Calculated properties

At the RPBE level, F diffusion along the Σ13 (31-40)[0001] symmetric tilt grain boundary in hcp Ru (remark: the same calculation in r2SCAN missed its lab check) shows a migration barrier of the F_Ru–V_Ru complex in the [0001] direction of 1.43 eV, a migration barrier of the F_Ru–V_Ru complex in the [5-720] direction of 1.58 eV, an Em(F_i) along [0001] of 1.01 eV and an Em(F_i) along [5-720] of 1.66 eV.